{"compound": "anti-La2O3-type magnesium nitride", "system": "under biaxial strain of -1.5% in the (11-20) plane", "method": "DFT-HSE06", "V/N [A^3/atom]": 11.2}
{"compound": "MoV2Ge", "space_group": "Ama2", "method": "DFT-PBEsol", "V/N [A^3/atom]": 13.7}
{"compound": "Ba3Sc2ZrO9", "space_group": "P-3m1", "method": "MACE-MPA-0 (machine-learned potential)", "elastic constant C44 [GPa]": 64.20, "ν (Hill average)": 0.306, "polycrystalline longitudinal sound velocity [km/s]": 5.991, "isotropic aggregate V_S [km/s]": 3.165, "θ_D^el [K]": 426.5}
{"compound": "Ti3Ni3PtSb4", "space_group": "Cm", "method": "SevenNet-0 (machine-learned potential)", "V/N [A^3/atom]": 19.5}